DFT results

At the Slack's formula on r2SCAN's elastic constants level, CdZn3S4 (P-43m) shows a lattice thermal conductivity at 300 K by Slack's formula of 3.02 W/(m K).

At the r2SCAN meta-GGA level, FeIr4Al5 (P4/mmm) shows a net moment of 0.00 μB/atom.

According to r2SCAN meta-GGA, LaAl5 (P6/mmm) has a volume of 20.0 Å³/atom.

At the r2SCAN+U level, Sr$_2$MnSbO$_6$ (I4/m) shows a shear modulus of 78 GPa and a Young's modulus of 200 GPa.